When InS in Pnnm (at a temperature of 300 K) is calculated with r2SCAN meta-GGA, the lattice thermal conductivity within one 100 nm grain (a) is 1.7 W/(m K), the lattice thermal conductivity within one 100 nm grain (b) is 3.1 W/(m K) and the lattice thermal conductivity within one 100 nm grain (c) is 4.9 W/(m K). We ran r²SCAN+SOC on electrons in Ag3SbSe4 in I-42m (remark: The undoped crystal's own electrons and holes change the coefficient by 10 μV/K or more up to 10¹⁸ per cm³ at 300 K, up to 10¹⁹ at 600 K and up to 10²⁰ at 900 K, and the second set's often at heavier doping and lower temperature too. Those values hang on the gap, and on giving electrons and holes the same relaxation time. r2SCAN can close a real gap. HSE06 gives these bands a gap of 0.45 eV) and found that its highest power factor over relaxation time (with a coefficient of at least 100 microvolt per K, 600 K) is 12 ×10¹⁰ W/(m K² s).